r2SCAN meta-GGA run on Ga2Co5Sm2 in R-3m, (10-14) facet finished: specific surface energy = 1.6 J m-2
r2SCAN meta-GGA run on Cu3TiO6 in C2/m finished: volume = 10 Å3/atom
the study of a defect (r2SCAN+rVV10, against HSE06's band edges) run on NiAs-type MgTe in P63/mmc, substitutional F on the Te site finished: ΔE_f of the defect at midgap under optimal growth conditions for its formation = 0.88 eV
r2SCAN+rVV10 run on NiTaCs2Te4 in C2/c, (001) facet finished: ionization potential = 3.9 eV
HSE06 hybrid DFT run on Ga10ZnO16 in R3m finished: calculated E_g (with SOC) = 3.99 eV
HSE06 with spin-orbit coupling run on Cd2SnGeAs4 in I-4 finished: offset of the lowest direct bandgap above the fundamental bandgap (HSE06 hybrid functional with spin–orbit interaction) = 0.00 eV, HSE06 energy gap without minus with spin-orbit interaction = 0.08 eV
r2SCAN meta-GGA run on RhNiP in P4/nmm, (211) facet, spin polarization neglected finished: work function = 5.0 eV
HSE06 hybrid DFT run on Nd3NSe3 in Pnma (remark: 4f levels left out) finished: calculated direct band gap = 1.73 eV, calculated E_g (with SOC) = 1.67 eV
r2SCAN meta-GGA run on Pm15AsSe8O48 in P1 finished: mass density = 6.47 g/cc, energy relative to competing phases = 98 meV atom⁻¹
r2SCAN meta-GGA run on Ruddlesden-Popper ZrBa2O4 in I4/mmm finished: formation energy from the elements = -3.4 eV/atom
r2SCAN+rVV10 run on LiSiF5 in C2/c, (111) surface (remark: perhaps lowered by a distortion) finished: specific surface energy = 0.3 J m-2
r2SCAN meta-GGA run on Al7VW12O48 in P1 finished: net magnetization = 0.0 μB per atom
HSEsol run on SnBe8Ag16Si7Te32 in I-4 finished: volume = 27 Å3/atom
r2SCAN+rVV10 run on In2Ca2S5 in P-3m1 finished: net magnetization = 0.0 μB per atom
r2SCAN+rVV10 run on K2WO4 in Pnma, (111) surface finished: specific surface energy = 0.4 J m-2
r2SCAN meta-GGA run on CrTi7C16O48 in P-1, (-111) facet finished: specific surface energy = 0.5 J m-2
HSE06 hybrid DFT run on CdPb2TeO6 in C2/c finished: calculated VBM–CBM gap = 3.2 eV
r2SCAN+U run on MnNa2SiO4 in Pc finished: volume = 13 Å3/atom
DFT (PBEsol) run on AlHf4C2 in Cmcm finished: bulk modulus K = 168 GPa
r2SCAN meta-GGA run on Zn6Au4Ac in P-6m2, (11-20) facet finished: work function = 4.0 eV
r2SCAN+rVV10 run on MgSb2Te4 in R-3m finished: E_exf per unit area = 19.2 meV/Å²
r2SCAN meta-GGA run on Sc4SbTe3 in I4/mmm finished: volume = 26 Å3/atom
r2SCAN+rVV10 run on Sn2Th3N2 in C2/m finished: mass density = 9.25 g/cc, energy relative to competing phases = -43 meV atom⁻¹, atomisation energy per atom = 6.45 eV/atom, electronic density of states at the Fermi level N(E_F) = 0.16 per eV per atom
r2SCAN+rVV10 run on cristobalite-like GeSe2 in I-42d finished: bulk modulus K = 23 GPa